DFT results

| Formula | Functional | Remark | Adsorption energy from the free atom (negative if bound) [eV] |
|---|---|---|---|
| a single Ti adatom on Ta(110) under 3% of biaxial compression | RPBE | the same calculation in r2SCAN+rVV10 missed its lab check on metal adatoms; functionals disagree on its spin | -4.456 |
| a single Co adatom on bare InP(110) | PBEsol | the same calculation in r2SCAN+rVV10 missed its lab check on metal adatoms; a lower site was missed; the adatom is metastable, as it's lower once it enters or rearranges the surface; it lies within the top layers, so is no ordinary adatom | -3.782 |